DFT results

Formula	Space group	Functional	Median of the energy distribution of optical transitions [eV]
Pb2ScBiSn2O9	Cmmm	r2SCAN	5.960